First-principles data

Compound, Space group, Functional, ΔEf [eV atom⁻¹]
cubic Ba₂PtTiO₆, #225, DFT-r2SCAN, -2.56